First-principles data

* Ti₅Ir (P4/mmm, No. 123): HSE06 hybrid DFT calculated energy gap 0.0 eV
* NaAs₃O₄I₂ (Amm2, No. 38), at 4 GPa: M06 calculated energy gap 2.0 eV